DFT results

bare buckled-dimer Si(100)-p(2×2) surface, band of the symmetric C-H stretch of CH3 bonded to Si (3 modes per cell) at the reacting site after the step SiMe3Cl → SiMe3* + Cl*, A_cell = 1.2 nm² by GGA-PBEsol (remark: not checked against measurements; the product may have lower forms; rough, from few k-points) -> infrared intensity (per cell, summed over both in-plane directions) 19 km/mol
amorphous SiO2 with 4.1 OH per nm², band of the antisymmetric deformation of CH3 bonded to C (2 modes per cell) at the reacting site after the step O-H* + Si(nPr)Cl3 → O-Si(nPr)Cl2* + HCl, 1.5 nm² cell by rev-vdW-DF2 (remark: not checked against measurements; one small patch, and a learned potential made the glass; the product may have lower forms) -> infrared intensity (per cell, field normal to the surface) 5.7 km/mol
β-Si3N4(0001) with 6.0 NH2 and 6.0 NH per nm², band of the N-C stretch of CH3 bonded to N (mixed with the C-C stretch of CH3 bonded to C; the 2nd highest in wavenumber of 3 such; one mode per cell) at the reacting site after the step N-H* + Hf(NEtMe)4 → N-Hf(NEtMe)3* + HNEtMe, 1.5 nm² cell by r²SCAN+rVV10 (remark: not checked against measurements; the product may have lower forms) -> infrared intensity (per cell, field normal to the surface) 6.6 km/mol